Q: What does HSE06 hybrid DFT give for Ag2Al2SO3 (Pc)?
A: The density is 4.915 g/cm3, the average nearest-neighbor distance is 1.993 Å, the a-axis lattice constant is 5.910 Å, the cell parameter along the b axis is 5.347 Å, the lattice parameter c is 8.925 Å and the lattice angle β of the conventional cell is 123.1 degrees.